Simulation summary

PBEsol on HSE06 geometries run on monoclinic InGaZnO₄ [P2/m, #10], nitrogen–vacancy defect pair (N_{O}–V_{Zn}), Ga and Zn ordered in rows, charge -2, spin 1/2, on the O site with 2 Ga and 2 Zn at a mean 2.03 Å, about Cs symmetry finished: sum of Ga atomic spin populations = -0.01 electrons, sum of In atomic spin populations = 0.00 electrons, sum of N atomic spin populations = 0.83 electrons, sum of O atomic spin populations = 0.16 electrons, sum of Zn atomic spin populations = 0.01 electrons
DD-PBE0 on HSE06 geometries run on beta-Ga₂O₃, oxygen interstitial, charge +1, spin 1/2, about C1 symmetry finished: sum of Ga atomic spin populations = -0.01 electrons, sum of O atomic spin populations = 1.01 electrons